According to r2SCAN, Ag5 Cu1 Hf6 [Cmm2] has a mean atomic volume of 18.9 Å3/atom. According to LDA, B2 Ga1 In1 N4 [Amm2] (+1.2% uniaxial strain along [010]) has a mean atomic volume of 9.1 Å3/atom.